First-principles data

Crystal	System	Functional	Remark	ΔE_bulk of the parent crystal at the same strain vs. the strain-free m-phase (P21/c) [meV per cation]
free-standing ZrO2 slab (parent phase: polar orthorhombic Pca21, orientation: (110), cation layers: 8)	biaxially strained by -3%, bare surfaces, polar axis [001]	HSE06 on r2SCAN+rVV10 geometries	not checked against measurements	144.4